Al1 B1 N2 in P3m1, -3% axial strain in the [11-20] direction by PBEsol -> orientationally averaged effective hole mass (harmonic average) 0.867 m0, strain energy E_s 9.041 meV atom⁻¹, uniaxial stress σ (positive in tension) -11.43 GPa
zinc-blende cuprous chloride by PBE+U -> orientationally averaged effective hole mass (harmonic average) 0.930 m0; vs lab value: hole mass 2 m_e
Hf1 O8 Ti3 in C2/m, applied [001]–[010] shear of +3.6% by PBE -> orientationally averaged effective hole mass (harmonic average) 2.976 m0, strain energy E_s 5.043 meV atom⁻¹, shearing stress 4.011 GPa
WMoSe2Te2 in P3m1, +2.25% biaxial strain in the (0001) plane by PBE -> orientationally averaged effective hole mass (harmonic average) 0.873 m0